DFT results

1. Ca2SeSO6 (Pmn21): r2SCAN (remark: doubtful: it includes the strain energy of another functional's geometry) excess enthalpy over a mechanical mixture of Pnma CaSeO₃ and Pnma CaSO₃ 6.273 meV per atom